Q: What does MACE-MPA-0 (machine-learned potential) give for CGe₃ (No. 156)?
A: The Hill-averaged shear modulus G_H is 39.71 GPa, the Young's modulus E in the Hill approximation is 105.8 GPa, the single-crystal elastic constant C11 is 147.8 GPa, the single-crystal elastic constant C12 is 80.02 GPa, the single-crystal elastic constant C13 is 71.66 GPa and the single-crystal elastic constant C33 is 210.1 GPa.

Task: estimate the PET-OMat-S (machine-learned potential) result for AlHfN₃Zr (No. 156).
Answer: Hill-averaged shear modulus G_H 141.5 GPa, Young's modulus E in the Hill approximation 355.1 GPa, single-crystal elastic constant C11 427.8 GPa, single-crystal elastic constant C12 172.3 GPa, single-crystal elastic constant C13 124.0 GPa and single-crystal elastic constant C33 473.2 GPa